tetragonal ordered Sc₂Mg₀.₅Zn₂.₅ [No. 123] / r²SCAN / states at the Fermi level per eV per atom of its element (Sc 3d) 1.20 / states at the Fermi level per eV per atom of its element (Zn 3d) 0.017
YP2O7 [Pa-3] / r²SCAN (remark: metallic, and in good metals electrons carry most of the heat) / bulk over shear modulus 3.43 / longitudinal sound speed 6.99 km/s / transverse sound speed 3.20 km/s / mean sound speed 3.61 km/s / Debye temperature 416 K / minimum lattice thermal conductivity 1.1 W/(m K)
rhombohedral Sc₃Ni₇Zn₂ [No. 166] / r²SCAN / unscreened plasma energy of free electrons 2.82 eV / least unscreened plasma energy over polarisations 2.45 eV / lowest plasmon 12.74 eV / plasmonic quality −ε1/ε2 at 633 nm 0.68 / sunlight absorbed by an opaque piece 34 % / daylight through a 10 nm film 26 %
triclinic C₁₄H₁₉CrNO₂S₂ [No. 2] / r2SCAN+rVV10 / volume 9 Å³ per atom
monoclinic Ba₃Au₂Zn₄ [No. 12] / r²SCAN / interband ε2 (0.5 eV) 50 / interband ε2 (0.75 eV) 35 / interband ε2 (1 eV) 35 / interband ε2 (1.25 eV) 28 / interband ε2 (1.5 eV) 17 / interband ε2 (2 eV) 10
monoclinic Nb₂W₆Mo₃ [No. 12] / r²SCAN / volume 16 Å³ per atom
tetragonal Zn₃Al₂Cr₁₂Se₂₄ [No. 119] / r²SCAN / mean Bader basin volume (Zn) 14.9 Å³ / mean Bader basin volume (Al) 6.8 Å³ / mean Bader basin volume (Cr) 10.7 Å³ / mean Bader basin volume (Se) 28.6 Å³
SrPdAuAl2 [P4/nmm] / r²SCAN / reflectance (450 nm) 68 % / reflectance (550 nm) 74 % / reflectance (633 nm) 74 % / reflectance (650 nm) 74 %
monoclinic MgPu₂Br₆ [No. 12] / r2SCAN+rVV10 / calculated band gap 0.2 eV
orthorhombic BaPdBi₂ [No. 65] / r2SCAN+rVV10 / bulk modulus 52 GPa
Sr2Bi2O7 [Imma] / r²SCAN / electron density of states mass 0.31 m_e / effective density of conduction states at 300 K 4.2e+18 per cm³ / distance to the next conduction band 2.43 eV / hole mass 2.5 m_e / hole density of states mass 6.2 m_e / effective density of valence states at 300 K 3.8e+20 per cm³
triclinic C₁₄H₁₂BBrF₄O₂ [No. 2] / r2SCAN+rVV10 / energy above hull 224 meV/atom / cohesive energy 5.03 eV/atom / density 1.83 g/cm³